{"formula": "α-quartz SiO2", "sg": "P3121", "case": "-3% biaxial strain in the (0001) plane", "measured": "unstrained SiO2 (α-quartz, P3121): band gap 8.9 eV", "xc": "PBEsol", "computed band-gap energy [eV]": 5.9}
{"formula": "hexagonal ordered MgS0.5Se0.5", "sg": "P63mc", "xc": "HSE06", "computed band-gap energy [eV]": 3.8}
{"formula": "tetragonal Cd6S3Se2Te", "sg": "P4/mmm", "case": "with the lattice vectors of Sn6S3Se2Te", "xc": "PBE", "computed band-gap energy [eV]": 0.0}
{"formula": "orthorhombic Al3BP2As2", "sg": "Pmm2", "xc": "HSE06", "computed band-gap energy [eV]": 1.4}
{"formula": "cubic Hf3NbO8", "sg": "Pm-3m", "xc": "r²SCAN", "computed band-gap energy [eV]": 0.0}
{"formula": "trigonal SiC", "sg": "P3m1", "measured": "SiC (2H, P63mc): band gap 3.2 eV", "xc": "GW (G0W0@PBE)", "computed band-gap energy [eV]": 2.6}
{"formula": "Sn2PtS4Se2", "case": "free-standing 2D crystal", "xc": "HSE06@PBE", "computed band-gap energy [eV]": 2.1}
{"formula": "rhombohedral CaHgI3", "sg": "R3c", "xc": "r²SCAN", "computed band-gap energy [eV]": 0.0}
{"formula": "trigonal PbSiCSn", "sg": "P3m1", "xc": "rev-vdW-DF2", "computed band-gap energy [eV]": 0.0}
{"formula": "HfPtS4", "sg": "P2/m", "case": "-2% biaxial strain in the (100) plane", "xc": "PBE+D3(BJ)", "computed band-gap energy [eV]": 0.6}
{"formula": "cubic Li3AuO", "sg": "Pm-3m", "xc": "HSE06", "computed band-gap energy [eV]": 1.0}
{"formula": "MoS2", "case": "free-standing 2D crystal", "xc": "PBE", "computed band-gap energy [eV]": 1.8}